Formula & Case & Functional & Remark & Infrared intensity (per cell, field normal to the surface) [km/mol] \\
\hline
α-cristobalite SiO₂(101) with a surface NH₂ density of 4.9 nm⁻² & band of the antisymmetric N-H stretch of NH2 bonded to Si (4 modes per cell) at the reacting site after the step N-H* + HfCl4 → N-HfCl3* + HCl, lateral cell size 1.6 nm² & DFT (PBEsol) & not checked against measurements; one of several forms of this termination; the product may have lower forms & 21 \\
clean Ru(0001) & band of the bend of CH bonded to two C and Ru (mixed with the bend of NH bonded to C and Ru; C-C stretch of CH bonded to two C and Ru; the 4th highest in wavenumber of 7 such; 3 modes per cell) at the reacting site after the step aniline → NHPh* + H* (aniline dissociates at a bond to H), lateral cell size 1.0 nm² & rev-vdW-DF2 & not checked against measurements; the product may have lower forms & 0.7 \\
amorphous Al₂O₃ with 7.2 OH/nm² & band of the bend of OH bonded to two Al (the 5th highest in wavenumber of 6 such; one mode per cell), lateral cell size 1.1 nm² & DFT (PBEsol) & not checked against measurements; one small patch, and a learned potential made the glass & 0.4 \\
clean GaN(0001)-2×2 with Ga adatoms & band of the bend of GaH bonded to three N (mixed with the wag of H bonded to two Ga; 2 modes per cell) at the reacting site after the step H2(g) → H* + H* (at an adatom and the nearest rest atom (bare Ga and bare Ga)), lateral cell size 1.0 nm² & r2SCAN+rVV10 & not checked against measurements; the product may have lower forms; less sure, as it couples to atoms that were held & 0.0 \\